Simulation summary

Calculations on a (10-10)-oriented surface of NiAs-type nickel bismuthide (14.5 Å film) with LDA yield a work function of 4.3 eV.
With PBEsol, we obtain for a (100)-oriented surface of Pb2SSe (Pmn2_1) (4.3 Å film) a mean distance to the nearest neighbour of 2.753 Å, a distance between the film's outermost nuclei of 2.157 Å and a shortest distance between two atoms of 2.704 Å.
With WC, we obtain for a (10-10)-oriented surface of hexagonal zinc telluride (P6_3mc) (15.1 Å film) (remark: doubtful: it includes the strain energy of another functional's geometry) a surface energy of 0.4 J/m2. In experiments on ZnTe (F-43m), the surface energy is 0.56 J/m² ((110) face, fracture energy, fracture experiments).
Calculations on Mo2TaW3B2P2 (Pm) with LDA (remark: doubtful: it includes the strain energy of another functional's geometry) yield a formation energy of -0.3 eV/atom.
Calculations on a (110)-oriented surface of SnSiO4 (C222_1) (15.4 Å film) with PBEsol yield an electron affinity of 5.7 eV.
With PBEsol, we obtain for a (010)-oriented surface of Ni2Pd3PtSi3 (Amm2) (5.3 Å film) a work function of 4.7 eV.
With PBE, we obtain for the (11-20) surface of In3Ga2As3Sb2 (R3m) (6.6 Å film) a calculated smallest direct gap of 0.652 eV.
Calculations on a neutral Se vacancy (site 2 of 3) in InGa3TeSe3 (P3m1) (under -2.4% of biaxial strain in the (0001) plane (on the ordered crystal's own axes), 32-atom cell, from the pure elements) with MACE-MPA-0+D3(BJ) (machine-learned potential) yield a formation energy of 1.7 eV.